Calculated properties

## Mg4Bi2N (I4/mmm)
GGA-PBEsol results
formation enthalpy: -0.45 eV per atom